## Pb2SSe, freestanding sheet
LDA (VWN) results
remark: doubtful
mean electron mass: 0.13 m_e

## moissanite-6H (SiC), -0.5% uniaxial strain parallel to [11-20]
GFN1-xTB (tight binding) results
remark: doubtful
mean electron mass: 0.61 m_e
experiment: unstrained SiC (6H, P63mc): electron mass = 0.61 m_e

## rhombohedral MgCaOS in No. 160
DFT-PBEsol results
mean electron mass: 0.34 m_e

## tetragonal Ba2O3 in No. 109
DFT (r2SCAN) results
mean electron mass: 1.37 m_e

## rhombohedral Bi2GaLaO6 in No. 146
DFT-PBE results
remark: doubtful
mean electron mass: 0.85 m_e

## rhombohedral Tl3AsS3 in No. 160, -1% biaxial strain parallel to (11-20)
rSCAN results
mean electron mass: 0.33 m_e

## cubic perovskite TiBaO3
mBJ results
mean electron mass: 0.77 m_e
experiment: TiBaO3 (phase not stated): electron mass = 10 m_e (smallest effective mass, slightly oxygen-deficient)

## tetragonal ZnMgCl4 in No. 115, -2% uniaxial strain parallel to [110]
rev-vdW-DF2 results
mean electron mass: 0.44 m_e

## tetragonal Sn2LaKO6 in No. 121, -0.75% biaxial strain parallel to (001)
DFT-PBEsol results
mean electron mass: 0.33 m_e

## orthorhombic Al4P3As in No. 38, +1% biaxial strain parallel to (001)
DFT-PBE results
remark: doubtful
mean electron mass: 0.31 m_e

## trigonal Al7GaN8 in No. 156, under 1.5 GPa pressure
DFT-PBE results
mean electron mass: 0.31 m_e

## cubic TaPb2ScO6
DFT (LDA) results
mean electron mass: 0.26 m_e

## diopside (CaMgSi2O6) in C2/c, +1% biaxial strain in the (001) plane
DFT (r2SCAN) results
mean electron mass: 0.45 m_e

## B1 LiCl, -2% biaxial strain parallel to (001)
WC results
mean electron mass: 0.46 m_e

## monoclinic Sn2ZrGeSi2N8 in No. 6, -4.5% uniaxial strain parallel to [001]
DFT-PBE results
mean electron mass: 0.29 m_e

## HfZr2O6 in P-3m1, at 2 GPa
DFT-PBE results
mean electron mass: 0.93 m_e